First-principles data

crystal; space group; method; width of the clear window above the lowest plasmon [eV]; width of the hyperbolic range of photon energy [eV]; chroma C*; lightness L*; redness a*; yellowness b*
LiBi2; P4/mmm; DFT-r2SCAN; 0.38; 0.00; 1; 98; 0.00; 1
Sc4S5; I4/m; DFT-r2SCAN; 0.00; 0.00; 23; 38; 2; -23
half-Heusler ZrRuSb; -; r2SCAN+rVV10; 0.00; 0.00; 18; 66; -4; -17
CaPdP; P-6m2; DFT-r2SCAN; 0.00; 0.62; 2; 72; 0.00; 2
NaTe3; P4/nmm; r2SCAN+rVV10; 0.00; 1.77; 9; 87; -1; 9
LuBr2; P-3m1; r2SCAN+rVV10; 2.59; 1.72; 60; 63; 23; 55
Li2Zr5S8; C2/m; DFT-r2SCAN; 0.00; 0.00; 36; 59; 32; 18
CaZr2CF4; P-3m1; r2SCAN+rVV10; 0.25; 1.68; 43; 69; 15; 40
RbCu2S2; Pnnm; DFT-r2SCAN; 1.56; 1.58; 39; 44; 32; 21
SrAgO2; P4/mmm; DFT-r2SCAN; 0.00; 1.74; 35; 58; 27; 22
cubic strontium molybdenum trioxide; -; DFT-r2SCAN; 1.41; 0.74; 56; 81; -11; 55
Li3BaHg2; P6/mmm; DFT-r2SCAN; 0.00; 0.00; 10; 89; -2; 10
molybdenum(IV) oxybromide (MoOBr2); C2/m; DFT-r2SCAN; 0.28; 1.74; 25; 56; 20; -15
Ca9P; P-3m1; DFT-r2SCAN; 0.00; 0.00; 14; 78; 0.00; 14
Nb2Sb3S4F; P-6m2; DFT-r2SCAN; 0.00; 0.90; 4; 77; 2; 4
Li5Mg7Au4; P-43m; DFT-r2SCAN; 0.00; 0.00; 39; 92; -10; 38